DFT results

We ran ωB97M-V//r2SCAN+rVV10 on the reaction O-Hf(NMe2)3* + H2O → O-Hf(NMe2)2(OH)* + HNMe2 (co-reactant's ligand exchange; following O-H* + Hf(NMe2)4 → O-Hf(NMe2)3* + HNMe2; the grafted Hf is bonded to two O and one OH of the surface) on hydroxylated monoclinic ZrO2(001), with 7.5 bridging OH per nm² (1.07 nm² cell) (remark: r2SCAN+rVV10 missed its lab check on barriers) and found that its transition-state energy relative to an intermediate is 0.25 eV, its ΔE‡ measured from the infinitely separated reactants is -0.88 eV, its E<sub>b</sub>,rev from an intermediate state is 0.50 eV and its max(E<sub>j</sub> − E<sub>i</sub>) over all states i and later states j of the reaction path, including the desorbed state is 1.11 eV.

We ran r2SCAN+rVV10 on the reaction H2O(g) → OH* + H* (dissociative adsorption) at neighbouring atoms of two dimers in one row (bare Si and bare Si) on clean Si(001)-(2×1) surface (cell cross-section 2.36 nm² parallel to the surface) (remark: this method missed its lab check on barriers; the path was followed in a higher electronic state) and found that its activation energy with respect to the adsorbed reactant is 0.30 eV, its ΔE‡ measured from the infinitely separated reactants is -0.65 eV and its E<sub>a</sub>,rev is 1.97 eV.

When the reaction O-H* + Hf(OtBu)4 → O-Hf(OtBu)3* + tBuOH (Hf(OtBu)4 = tetrakis(tert-butoxo)hafnium) at a full inhibitor layer of ethanol (bound by EtOH + OH* → C2H5O* + H2O; 5.9 per nm²) on non-crystalline HfO<sub>2</sub> with 6.7 surface OH groups per square nanometer (cell footprint 1.19 nm²) is calculated with r2SCAN+rVV10 (remark: not checked against measurements; a lower path may exist; crowded by its periodic images; from a constrained structure, not a true saddle; one patch of a glass that a learned potential made), the energy barrier with respect to the adsorbed state is 5.43 eV.

When the reaction H* + H* → H2(g) (recombinative desorption) at the two atoms of one dimer (Ge-H and Ge-H) on otherwise clean Ge(001)-2×1 (2.56 nm² cell) is calculated with RPBE//r2SCAN+rVV10 (remark: r2SCAN+rVV10 missed its lab check on barriers; a higher saddle may lie on the way; other bonds change too; the surface rearranged as it relaxed), the activation energy E<sub>a</sub> is 1.74 eV and the reverse barrier from the adsorbed products is 1.03 eV.

We ran RPBE//r2SCAN+rVV10 on the reaction Si(nPr)(OMe)3 → SiC5H13O2* + CH2O* + H* (in which further bonds part too; Si(nPr)(OMe)3 = trimethoxy(propyl)silane) on clean Mo(110) (cell footprint 1.12 nm²) (remark: r2SCAN+rVV10 missed its lab check on barriers; the adsorbed molecule has a nearly broken bond) and found that its energy barrier with respect to the adsorbed state is 0.64 eV.

When the reaction Te (adatom) + Sb (top layer) → Te (top layer) + Sb (adatom) (an adatom's exchange into the top layer) on adsorbate-free GaSb(110) (cell cross-section 1.58 nm² parallel to the surface) is calculated with HSE06-D3(BJ)//r2SCAN+rVV10 (remark: not checked against measurements; a spin crossing wasn't calculated; a structure isn't fully relaxed; its electronic state is in doubt), the transition-state energy relative to an intermediate is 0.90 eV and the E<sub>b</sub>,rev from an intermediate state is 0.94 eV.

When the reaction N-H* + Ru(C6H6)(chd) → N-Ru(C6H6)(chd·H)* (Ru(C6H6)(chd) = (benzene)(1,3-cyclohexadiene)ruthenium) on NH<sub>2</sub>/NH-terminated amorphous Si<sub>3</sub>N<sub>4</sub> (4.3 NH<sub>2</sub>/nm², 4.3 NH/nm²) (cell footprint 1.16 nm²) is calculated with HSE06-D3(BJ)//r2SCAN+rVV10 (remark: r2SCAN+rVV10 missed its lab check on barriers; a lower path may exist; its edge-sharing tetrahedra may be unusually reactive; one patch of a glass that a learned potential made; other bonds change too; the slab has a lower form), the energy barrier with respect to the adsorbed state is 1.98 eV and the transition-state level, with the zero of energy at the separated reactants is 0.95 eV.

When the reaction Si-N + HF → Si-F + H-N of one molecule with one Si-N bond in amorphous Si2N2O (at the bond with the lowest transition state found) is calculated with r2SCAN+rVV10 (remark: barely checked against measurements; a learned potential made the glass; probably about 0.2 eV too low, to judge by coupled cluster on molecules; the molecule may have easier ways to react; the attacked bond doesn't fully break), the activation energy E<sub>a</sub> from the lowest-energy pre-reaction state at the bond is 0.39 eV.

When the reaction Ga (adatom) + Si (top layer) → Ga (top layer) + Si (adatom) (an adatom's exchange into the top layer) on clean Si(001)-2x1 with its in-plane lattice constant changed by −3.0% (cell cross-section 2.22 nm² parallel to the surface) is calculated with rev-vdW-DF2//r2SCAN+rVV10 (remark: not checked against measurements; a bare dimer is flat rather than buckled in some state; a structure isn't fully relaxed), the activation energy E<sub>a</sub> is 1.19 eV and the E<sub>a</sub>,rev is 0.49 eV.

We ran rev-vdW-DF2//r2SCAN+rVV10 on the reaction O-SiHMe2* + H → O-SiHMe(CH2)* + H2 (hydrogen abstraction by a radical; following O-H* + SiH2Me2 → O-SiHMe2* + H2; the grafted Si is bonded to one O of the surface) on α-cristobalite SiO<sub>2</sub>(101) with a single-silanol density of 4.9 nm⁻² (calculated in a cell of 1.63 square nanometers) (remark: not checked against measurements) and found that its ΔE‡ relative to the adsorbed reactants is 0.22 eV, its energy of the activated complex with the isolated reactants taken as zero is 0.14 eV, its reverse barrier from the adsorbed products is 0.33 eV and its overall barrier E<sub>b</sub> (biggest climb from any state to a downstream state, up to and including desorption) is 0.22 eV.

We ran RPBE//r2SCAN+rVV10 on the etch step (*Ge)(*GeH)(*Si)Si(OH) + HCl(g) → (*Ge)(*GeH)SiCl(OH) + *SiH (HCl breaking the Si-Si back bond) on Si0.5Ge0.5(100), with OH on each dimer's Si and H on its Ge, on alternate sides of the row (at the Si that starts bonded to O at 1.66, Si at 2.36, Ge at 2.40 and Ge at 2.47 Å, whose 2.36 Å bond breaks, 1.22 nm² cell) (remark: r2SCAN+rVV10 missed its lab check on barriers; a lower path may exist; one random arrangement of the alloy) and found that its reaction barrier measured from the adsorbed initial state is 1.59 eV, its transition-state energy minus the sum of the isolated reactant energies is 1.44 eV and its E<sub>a</sub>,rev is 1.49 eV.

When the reaction O-H* + Hf(MeCp)2Me(OMe) → O-Hf(MeCp)2(OMe)* + CH4 (Hf(MeCp)2Me(OMe) = methoxo(methyl)bis(methylcyclopentadienyl)hafnium) on non-crystalline Al<sub>2</sub>O<sub>3</sub> with 7.2 surface OH groups per square nanometer (cell footprint 2.22 nm²) is calculated with ωB97M-V//r2SCAN+rVV10 (remark: r2SCAN+rVV10 missed its lab check on barriers; includes a rearrangement of the surface; one patch of a glass that a learned potential made; the slab has a lower form), the energy barrier with respect to the adsorbed state is 0.82 eV.

When the reaction Ta-N + H2O → Ta-OH + H-N of one molecule with one Ta-N bond in a-Ta<sub>3</sub>N<sub>5</sub> (one scissile bond of 2.06 Å selected for a low-lying transition state, with 6 N around the target Ta and 3 Ta around the leaving N, whose other bonds are at 103° and 119° to it) is calculated with PBE0-D3(BJ) on r2SCAN+rVV10 geometries (remark: barely checked against measurements; a learned potential made the glass; other bonds change too; probably about 0.2 eV too low, to judge by coupled cluster on molecules; the search is unsure in glasses with a metal; includes the molecule's move from another atom, where it may react more easily; the attacked bond doesn't fully break), the activation energy E<sub>a</sub> from the lowest-energy pre-reaction state at the bond is 0.31 eV.

When the etch step Cl2(g) → 2 Cl (each on 1 Ru) (Cl2 breaking its Cl-Cl bond) on clean RuO<sub>2</sub>(110) slab (simulation cell with a 1.18 nm² cross-section parallel to the surface) is calculated with r2SCAN+rVV10 (remark: not checked against measurements; no saddle was found; r2SCAN+rVV10's magnetism here may be an artefact), the transition-state energy relative to the initial state of the path is 0.00 eV.

When the reaction C2H5* → H* + C2H4(g) (β-hydride elimination; the group's β H atom goes to a surface P atom that is bonded to its site) at the two atoms of one dimer (Ga-C2H5 and bare P) on mixed-dimer (2×4) reconstruction of otherwise bare GaP(001) (cell cross-section 2.36 nm² parallel to the surface) is calculated with RPBE//r2SCAN+rVV10 (remark: not checked against measurements), the activation energy E<sub>a</sub> is 1.15 eV, the reverse barrier from the adsorbed products is 0.35 eV and the max(E<sub>j</sub> − E<sub>i</sub>) over all states i and later states j of the reaction path, including the desorbed state is 1.15 eV.

When the etch step CH3F(g) → CH3 (on 1 O) + F (on 1 Ti) (CH3F breaking its C-F bond) on bare anatase TiO2(001) (1.28 nm² cell) is calculated with HSE06-D3(BJ)//r2SCAN+rVV10 (remark: not checked against measurements; a higher saddle may lie on the way; the saddle covers only a later part of the step), the reaction barrier with respect to the adsorbed reactant is 1.41 eV and the relative energy of the transition state, with the separated reactants as zero is 0.66 eV.

We ran optB88-vdW//r2SCAN+rVV10 on the reaction O-H* + hexyne → O-(hexyne·H)* (hexyne = 3-hexyne) on wurtzite CoO(0001) with 5.7 bridging OH per nm² (a model of cobalt's native oxide) (1.40 nm² cell) (remark: r2SCAN+rVV10 missed its lab check on barriers; a lower path may exist; this method nearly closes the oxide's gap) and found that its energy barrier with respect to the adsorbed state is 0.45 eV and its transition-state level, with the zero of energy at the separated reactants is -0.30 eV.

We ran rev-vdW-DF2//r2SCAN+rVV10 on the ligand transfer F* + In(CH3)3 → CH3* + InF(CH3)2, which hands CH3 to a top Zn atom (originally bonded to 4 F and 1 O) on fluorinated wurtzite ZnO(10-10), with 11.9 F per nm² (1.34 nm² cell) (remark: r2SCAN+rVV10 missed its lab check on barriers; a higher saddle may lie on the way; the barrier may be largely the molecule's release from another site; the surface is metastable, as it has a lower form) and found that its reaction barrier with respect to the adsorbed reactant is 0.38 eV, its relative energy of the transition state, with the separated reactants as zero is -0.37 eV, its reverse barrier from the adsorbed products is 0.83 eV and its largest cumulative energy rise from any state to a later one on the reaction and desorption pathway is 1.37 eV.

When the reaction AcOH → OAc* + H* (by O-H scission; AcOH = acetic acid) on native oxide of molybdenum, modeled as amorphous MoO<sub>3</sub> with 4.1 OH per nm² (cell footprint 1.46 nm²) is calculated with r2SCAN+rVV10 (remark: this method missed its lab check on barriers; a lower path may exist; one patch of a glass that a learned potential made), the energy barrier with respect to the adsorbed state is 0.68 eV and the transition-state level, with the zero of energy at the separated reactants is -0.49 eV.

We ran r2SCAN+rVV10 on the reaction SiMe2(NMe2)2 → SiMe2(NMe2)* + NMe2* (SiMe2(NMe2)2 = bis(dimethylamino)dimethylsilane) on clean W(110) (cell footprint 1.13 nm²) (remark: this method missed its lab check on barriers; crowded by its periodic images) and found that its energy barrier with respect to the adsorbed state is 0.18 eV and its transition-state level, with the zero of energy at the separated reactants is -1.76 eV.

We ran rev-vdW-DF2//r2SCAN+rVV10 on the reaction SiH3CH3(g) → SiH2CH3* + H* (dissociative adsorption) at the two atoms of one dimer (bare Si and bare Si) on clean Si(001)-(2×1) with one P substituted at the closest like top-layer site that is not bonded to the reaction site (cell cross-section 2.36 nm² parallel to the surface) (remark: r2SCAN+rVV10 missed its lab check on barriers) and found that its activation energy with respect to the adsorbed reactant is 0.39 eV, its ΔE‡ measured from the infinitely separated reactants is -0.17 eV, its E<sub>a</sub>,rev is 2.00 eV and its maximum uphill energy along the reaction pathway, from any state to any later one is 0.39 eV.

We ran r2SCAN+rVV10 on the reaction O-H* + Hf(MeCp)2Me(OMe) → O-Hf(MeCp)2(OMe)* + CH4 (Hf(MeCp)2Me(OMe) = methoxo(methyl)bis(methylcyclopentadienyl)hafnium) on Cu2O(100) with 5.6 bridging OH per nm² (a model of copper's native oxide) (1.43 nm² cell) (remark: this method missed its lab check on barriers) and found that its energy barrier with respect to the adsorbed state is 0.86 eV and its transition-state level, with the zero of energy at the separated reactants is -0.37 eV.

We ran RPBE//r2SCAN+rVV10 on the reaction C11H19O2* + H2 → Hthd + H* at a full inhibitor layer of 2,2,6,6-tetramethyl-3,5-heptanedione (enol) (bound by Hthd → C11H19O2* + ½ H2; 1.3 per nm²) on clean Cu(111) (cell footprint 1.48 nm²) (remark: r2SCAN+rVV10 missed its lab check on layers' densities and losses) and found that its energy barrier with respect to the adsorbed state is 0.15 eV, its transition-state level, with the zero of energy at the separated reactants is 0.37 eV, its E(adsorbed products) − E(separated reactants) is -1.33 eV, its net reaction energy with reactants and products at infinite separation is -1.99 eV and its energy of desorption of the volatile product is -0.65 eV.

When the etch step *RuF + *F → RuF2(g) (the Ru is an adatom, and takes F from the terrace) on Ru(0001) with 4.0 F per nm² on its terrace (1.01 nm² cell) is calculated with RPBE//r2SCAN+rVV10 (remark: not checked against measurements), the energy barrier is 0.54 eV and the reverse barrier from the adsorbed products is 0.21 eV.